Calculated properties

| formula | symmetry | case | theory | remark | result |
|---|---|---|---|---|---|
| SnZnSe2 | R-3m | - | PBEsol | - | DOS near EF (about ±0.2 eV) 0.159 states/eV per atom; mean carrier speed at the Fermi energy 6.172 10⁵ m/s |
| AgP2 | P2_1/c | +3% shear, axes [001] and [010] | SevenNet-0 (machine-learned potential) | without LO-TO splitting | highest optical phonon frequency at Γ 346 cm⁻¹ |
| CdMg3S2Se2 | P3m1 | - | PET-OMAD-S (machine-learned potential) | without LO-TO splitting | highest optical phonon frequency at Γ 351 cm⁻¹ |
| BaSrZrHfO6 | Pmmm | same cell size and shape as BaSrZrTiO6 | PBE | - | theoretical bandgap energy 3.54 eV |